DFT results

Compound, Space group, Functional, Remark, Mixing energy relative to PdTe2 and PdS2 in the Pa-3 structure [meV/atom]
ordered PdTe0.75S1.25, No. 146, DFT (r2SCAN), doubtful: it includes the strain energy of another functional's geometry, 32.19